Computed values

- Re2S5Se3Ta2 (No. 6): PBE+D3(BJ) conduction-band effective mass 0.65 m_e
- Cd2GeO6Si (No. 146), [0001] axis strained uniaxially by +2.4%: PBEsol low-frequency dielectric constant 14.0
- TlBiTe2 (R-3m): PBE mean atomic volume 36.3 A^3/atom
- CuLi2Sb (No. 216), under biaxial strain of +2% in the (001) plane: PBEsol E_strain 2.583 meV atom⁻¹, mean in-plane stress (negative in compression) 1.442 GPa
- CaO6PbTi2 (No. 99): GW (G0W0 from PBE) calculated minimum direct energy gap 4.445 eV
- Ni3Cu5 (Cm): PBEsol formation enthalpy 0.02 eV per atom
- CdPbS6Zr2 (No. 25): HSE06@PBE calculated minimum direct energy gap 1.818 eV
- F7HgLiMn2 (No. 74): PBE+U formation enthalpy -2.59 eV per atom
- Ca3AsTaO7 (I4mm): PBE+D3(BJ) mean atomic volume 13.7 A^3/atom
- Mo2S5Se3W2 (No. 8), shear strain of +2.25% between the [001] and [010] directions: PBE+D3(BJ) conduction-band effective mass 0.56 m_e
- AsCNb2 MAX phase, under biaxial strain of -0.75% in the (0001) plane: PBEsol mean atomic volume 13.9 A^3/atom
- GeSi11 (No. 156): MACE-MPA-0 (machine-learned potential) mean atomic volume 20.8 A^3/atom